According to DFT-PBEsol, AlIn4N5(010) [Cm, No. 8] (d_slab = 6.9 Å) has a calculated band gap E_g of 0.7 eV.

According to r2SCAN+D4, a sheet of SeSi [Cmc21, No. 36] (3-layer-thick film) has an ionization potential (IP) of 4.9 eV.

According to DFT-r2SCAN, Al4Co6Ga2InZn [C2/m, No. 12] has a magnetization M of 0.1 μB/atom.

At the SCAN+rVV10 level, a neutral Pt vacancy (V_Pt) in PtRhScZn [F-43m, No. 216] (32-site supercell) (remark: doubtful) shows a density of electronic states g(E) within roughly 0.4 eV on either side of the Fermi level of 0.369 states/eV per atom.

According to DD-r2SCANH, S substituting for Cl (3-fold site) in NaAgCl6 [P-1] (1 in 24) has a calculated largest spacing between adjacent energy levels near the Fermi level of 2.018 eV, a calculated energy gap between occupied and unoccupied states of 2.018 eV, a total magnetic moment per cell of 1 Bohr magnetons and a largest local spin magnetic moment μ_spin of 0.665 Bohr magnetons.

According to DFT-PBEsol, S at the O position (S_O) (site 5 of 7) in Ba2O22Ti13 [Cmce, No. 64] (1 in every 44 substituted) has a substitution energy E_sub of 4.3 eV.

At the DFT-r2SCAN level, fluorite-type AuIn2(311) (d_slab = 9.9 Å) shows a WF of 4.4 eV.

According to DFT-PBEsol, Ga5In2Sb7 [Cm, No. 8] has a calculated energy gap between occupied and unoccupied states of 0.000 eV.

According to r2SCAN+rVV10, K2NiF4-type O4Sr2V(001) (d_slab = 18.9 Å) (remark: doubtful: it includes the strain energy of another functional's geometry) has a γ_surf of 0.9 J/m².

At the DFT-HSE06 level, Ag2Cr2S6Sb(010) [C2/m, No. 12] (d_slab = 5.4 Å) shows a largest local spin magnetic moment μ_spin of 2.843 Bohr magnetons.

At the DFT (LDA) level, TeAsCl [P63mc] (remark: doubtful) shows an orientationally averaged electronic relative permittivity ε_r,∞ of 12.07 and an orientationally averaged refractive index in the long-wavelength limit of 3.474.

According to DFT-HSE06, IrGaAl4 [Fddd] has a density of electronic states g(E) within roughly 0.4 eV on either side of the Fermi level of 0.275 states/eV per atom.

According to DFT (LDA), a neutral As vacancy (V_As) in AlAsZr4 [P4/mcc, No. 124] (24-site supercell) has a density of electronic states g(E) within roughly 0.4 eV on either side of the Fermi level of 0.870 states/eV per atom.

At the DFT-r2SCAN level, a (110) film of GaMgRu (thickness t ≈ 14 Å) shows a calculated band gap E_g of 0.0 eV.

According to DFT-PBEsol, Cl at the N position (Cl_N) in chalcopyrite-type CuN2P (1 in every 16 substituted) has a calculated largest spacing between adjacent energy levels near the Fermi level of 0.682 eV and a calculated energy gap between occupied and unoccupied states of 0.682 eV.

According to DFT (LDA), CdHf3Mg2N6 [P31m, No. 157] (remark: doubtful: it includes the strain energy of another functional's geometry) has a mixing energy relative to MgHfN2 and CdHfN2 in the P3m1 structure of -5.233 meV atom⁻¹.

According to PET-MAD-S 1.6 (machine-learned potential), Pb substituting for Hf (3-fold site) in Sc2Hf3N4 [P-3m1] (1 in 12) has a substitution energy E_sub of 3.1 eV.

According to DFT-PBEsol, B at the N position (B_N) in C4Hf3N2Zr3 [P-3m1, No. 164] (1 in every 6 substituted) has a density of electronic states g(E) within roughly 0.4 eV on either side of the Fermi level of 0.184 states/eV per atom.

At the MACE-MPA-0 (machine-learned potential) level, C substituting for O (next to 4 Ca) in Ca2Nb2O7 [Fd-3m] (1 in 28) shows a substitution energy E_sub of 8.9 eV.

At the PET-OMat-S (machine-learned potential) level, CuAgP2Se2 [Pmc21] shows a ΔE_f of -0.1 eV per atom.

At the OFR2 level, W substituting for Cr in β-Cr2N [P-31m] (1 in 18) shows a density of electronic states g(E) within roughly 0.4 eV on either side of the Fermi level of 1.060 states/eV per atom.

According to DFT-r2SCAN, Ga4NbTiV4 [P4/m, No. 83] has a density of 7.003 g/cm³, an average distance from each atom to its closest neighbor of 2.504 Å, an a-axis length of 6.751 Å, a lattice constant c of 3.244 Å, an avg. distance from Nb to its 14 NNs of 2.912 Å and an avg. distance from Ti to its 14 NNs of 2.936 Å.

At the DFT-HSE06 level, I substituting for Se in Hg4SSe2Te [Pmm2] (1 in 8) (remark: doubtful: it includes the strain energy of another functional's geometry) shows a substitution energy E_sub of 0.3 eV.

At the DFT-r2SCAN level, Bi at the Te position (Bi_Te) in stannite Cu2SiTe4Zn (1 in every 16 substituted) (remark: doubtful) shows a substitution energy E_sub of 1.3 eV.

At the DFT-HSE06 level, Cu at the Ti position (Cu_Ti) in corundum-type O3Ti2 (1 in every 16 substituted) (remark: doubtful: it includes the strain energy of another functional's geometry) shows a substitution energy E_sub of 3.9 eV.

At the DFT-HSE06 level, inverse Heusler CoMn2Sb(110) (d_slab = 6.3 Å) (remark: doubtful) shows a WF of 4.0 eV.

At the r2SCAN+rVV10 level, BaNbP2O8 [P-3m1] shows a ΔE_f of -2.8 eV per atom.

At the RS-DDH level, a neutral Mg-on-Zn antisite (site 2 of 5) in Mg2CdZn5O8 [R3m] (48-atom cell) shows a calculated largest spacing between adjacent energy levels near the Fermi level of 2.388 eV and a calculated energy gap between occupied and unoccupied states of 2.388 eV.

At the SCAN+rVV10 level, C4MnMo5N4Ru2 [Cm, No. 8] (middle impurity pair) shows a density of electronic states g(E) within roughly 0.4 eV on either side of the Fermi level of 0.478 states/eV per atom.

At the r2SCAN+SOC level, Sr at the Nb position (Sr_Nb) in β-CNb2 (1 in every 18 substituted) shows a density of electronic states g(E) within roughly 0.4 eV on either side of the Fermi level of 0.542 states/eV per atom.

At the rVV10 level, a sheet of I3Np [Cmcm, No. 63] (2-layer-thick film) shows an electron affinity of 4.6 eV.

At the DFT-r2SCAN level, Ir5Mo [C2/m, No. 12] shows an a-axis length of 8.651 Å, a b-axis length of 3.853 Å, a lattice constant c of 5.454 Å, a density of 20.37 g/cm³, an average distance from each atom to its closest neighbor of 2.695 Å and an angle between the a and c axes of the conventional cell of 108.5 deg.